## slab model of the monoclinic ZrO<sub>2</sub> (100) surface (P21/c, free-standing, 3 cation layers), before adsorption
r2SCAN+rVV10 results
remark: not checked against measurements; the k-mesh can miss a band edge
depth of the bulk conduction band minimum below the higher of the two surface vacuum levels: 3.78 eV
depth of the bulk conduction band minimum below vacuum on the lower-vacuum-level side: 2.61 eV

## a free-standing (-111) film of 3 cation layers cut from monoclinic (P21/c) Hf0.5Zr0.5O2, Hf and Zr in alternate planes, with 4 × (O replaced by 2 F) on each face per 44 Å² cell
one-shot HSE06 on r2SCAN+rVV10 orbitals and geometries results
remark: not checked against measurements; the k-mesh can miss a band edge
electron affinity measured from the bulk E<sub>C</sub> to the mean of the two surface vacuum levels: 5.05 eV

## a free-standing (001) film of 4 cation layers cut from α-PbO2-type (Pbcn) SnO2, indexed on a 4.7 × 5.7 × 5.2 Å cell, bare
one-shot HSE06 on r2SCAN+rVV10 orbitals and geometries results
remark: not checked against measurements; it may have no barrier to the lower form; a one-shot gap may be too wide; only metastable; the k-mesh can miss a band edge
electron affinity E<sub>ea</sub> of the termination with the higher vacuum energy: 6.30 eV
E<sub>EA</sub> on the low-vacuum-level side of the slab: 6.11 eV
calculated band gap (counting any surface states): 2.14 eV

## slab model of the monoclinic HfO<sub>2</sub> (110) surface (P21/c, free-standing, 8 cation layers), uncapped, biaxial strain: -3%
HSE06 on r2SCAN+rVV10 geometries results
remark: not checked against measurements; the k-mesh can miss a band edge
electron affinity measured from the bulk E<sub>C</sub> to the mean of the two surface vacuum levels: 1.01 eV

## a free-standing (110) film of 6 cation layers cut from anatase (I41/amd) TiO2, bare
one-shot HSE06 on r2SCAN+rVV10 orbitals and geometries results
remark: not checked against measurements; one-shot gaps come out too wide in this compound; the k-mesh can miss a band edge
electron affinity measured from the bulk E<sub>C</sub> to the mean of the two surface vacuum levels: 3.81 eV

## 5-cation-layer CeO<sub>2</sub>(111) slab (fluorite, Fm-3m) in vacuum, NH<sub>3</sub> uptake: 1 per 51 Å² per face
one-shot HSE06 on r2SCAN+rVV10 orbitals and geometries results
remark: not checked against measurements; sensitive to the arrangement of H; one-shot gaps come out too wide in this compound; the k-mesh can miss a band edge
electron affinity measured from the bulk E<sub>C</sub> to the mean of the two surface vacuum levels: 1.55 eV

## substrate-free film of 5 cation planes cut parallel to (100) from a halite-type AlN crystal (Fm-3m), before adsorption
one-shot HSE06 on r2SCAN+rVV10 orbitals and geometries results
remark: not checked against measurements; the k-mesh can miss a band edge
electron affinity measured from the bulk E<sub>C</sub> to the mean of the two surface vacuum levels: -0.60 eV

## a free-standing (100) film of 8 cation layers cut from rock salt (Fm-3m) MgO, bare
one-shot HSE06 on r2SCAN+rVV10 orbitals and geometries results
remark: not checked against measurements; the k-mesh can miss a band edge
electron affinity measured from the bulk E<sub>C</sub> to the mean of the two surface vacuum levels: -0.35 eV

## free-standing α-PbO<sub>2</sub>-type (Pbcn) GeO<sub>2</sub>(001) slab with 6 cation layers, Miller indices referred to a 4.3 × 5.3 × 4.8 Å cell, clean surface
one-shot HSE06 on r2SCAN+rVV10 orbitals and geometries results
remark: not checked against measurements; the k-mesh can miss a band edge
electron affinity measured from the bulk E<sub>C</sub> to the mean of the two surface vacuum levels: 5.01 eV

## a free-standing (01-12) film of 8 cation layers cut from α (corundum, R-3c) Al2O3, indexed on a 4.8 × 4.8 × 13.0 Å cell, with 2 HF taken up on each face per 24 Å² cell
r2SCAN+rVV10 results
remark: not checked against measurements; sensitive to the arrangement of H; the k-mesh can miss a band edge
electron affinity measured from the bulk E<sub>C</sub> to the mean of the two surface vacuum levels: 2.66 eV

## a free-standing (11-20) film of 8 cation layers cut from wurtzite (P63mc) GaN, bare
r2SCAN+rVV10 results
remark: not checked against measurements; the k-mesh can miss a band edge
electron affinity measured from the bulk E<sub>C</sub> to the mean of the two surface vacuum levels: 3.83 eV

## free-standing (01-11) film of 4 cation layers cut from hexagonal (P-3m1) La2O3, Miller indices referred to a 3.9 × 3.9 × 6.1 Å cell, clean surface
one-shot HSE06 on r2SCAN+rVV10 orbitals and geometries results
remark: not checked against measurements; the k-mesh can miss a band edge
electron affinity measured from the bulk E<sub>C</sub> to the mean of the two surface vacuum levels: 0.39 eV